First-principles data

GGA-PBE predicts that ordered Ba$_{0.5}$Ca$_{0.5}$MnO$_3$ (No. 123) (remark: not the ground state) has a lowest optical phonon at the zone centre (negative if imaginary) of -253.3 cm⁻¹. r²SCAN gives La$_2$GeSiO$_7$ (No. 8) (at the lattice parameters of In$_2$GeSiO$_7$) a lowest optical phonon at the zone centre (negative if imaginary) of -44.22 cm⁻¹, a mean electronic relative permittivity of 3.708 and a long-wavelength refractive index (mean over directions) of 1.926. PET-OMat-S (machine-learned potential) gives RuPd$_2$NiSi$_8$ (No. 8) a lowest optical phonon at the zone centre (negative if imaginary) of 58.59 cm⁻¹. GGA-PBE predicts that zinc-blende AlP (F-43m) (+0.8% biaxial strain in the (110) plane) has a lowest optical phonon at the zone centre (negative if imaginary) of 418.4 cm⁻¹, a mean electronic relative permittivity of 8.172 and a long-wavelength refractive index (mean over directions) of 2.859. Experimentally, unstrained AlP (F-43m) has an electronic permittivity of 7.56. Experimentally, unstrained AlP (zincblende, F-43m) has a refractive index of 3 (298 K). SevenNet-0 (machine-learned potential) predicts that ordered Hf$_{0.5}$Ti$_{0.5}$NbSi$_4$ (No. 8) has a lowest optical phonon at the zone centre (negative if imaginary) of 89.35 cm⁻¹. r2SCAN+D3(BJ)-ATM gives wurtzite CdS (No. 186) a lowest optical phonon at the zone centre (negative if imaginary) of 41.05 cm⁻¹, a mean electronic relative permittivity of 5.394 and a long-wavelength refractive index (mean over directions) of 2.323. When it is measured, the electronic permittivity is 5.3 (hexagonal, 298 K) and the refractive index is 2.44. Tersoff (force field) gives GaAs (ε$_{biax}$ = -2.4% in the (001) plane) a lowest optical phonon at the zone centre (negative if imaginary) of 359.4 cm⁻¹. GGA-PBE gives Fe$_3$Sn (No. 225) a lowest optical phonon at the zone centre (negative if imaginary) of 167.3 cm⁻¹. MACE-MPA-0 (machine-learned potential) predicts that La$_2$FeAlO$_6$ (No. 123) has a lowest optical phonon at the zone centre (negative if imaginary) of 47.81 cm⁻¹. MACE-MPA-0 (machine-learned potential) predicts that CaSnO2 (R3m) has a lowest optical phonon at the zone centre (negative if imaginary) of 135.1 cm⁻¹. PET-MAD-S 1.6+D3(BJ) (machine-learned potential) predicts that 1T-HfSe$_2$ (No. 164) ([11$\bar{2}$0] axis strained uniaxially by -0.8%) has a lowest optical phonon at the zone centre (negative if imaginary) of 111.7 cm⁻¹. GGA-PBE gives V$_2$O$_5$ (No. 166) a lowest optical phonon at the zone centre (negative if imaginary) of -47.59 cm⁻¹. GGA-PBEsol gives Al$_2$CoCu (No. 123) (+2.4% uniaxial deformation along [110], cell otherwise fixed) a lowest optical phonon at the zone centre (negative if imaginary) of 143.1 cm⁻¹. PET-OMat-S (machine-learned potential) predicts that orthorhombic MoTiTa$_{2}$O$_{8}$ (Imm2) has a lowest optical phonon at the zone centre (negative if imaginary) of 108.4 cm⁻¹. PET-OMat-S (machine-learned potential) predicts that CrMnPt$_2$Cd$_2$ (No. 160) (remark: not the ground state) has a lowest optical phonon at the zone centre (negative if imaginary) of 41.51 cm⁻¹. PBE+D3(BJ) gives rocksalt NaBr (No. 225) (+2.4% (001) biaxial strain, out-of-plane dimension fixed) a lowest optical phonon at the zone centre (negative if imaginary) of 119.3 cm⁻¹, a mean electronic relative permittivity of 2.853, a long-wavelength refractive index (mean over directions) of 1.689 and a birefringence (extraordinary less ordinary index) of -0.003. Experiment gives unstrained NaBr (B1, Fm-3m) a refractive index of 1.6412 (at 589 nm). Experiment gives unstrained NaBr (NaCl structure, Fm-3m) an electronic permittivity of 2.62 (square of refractive index).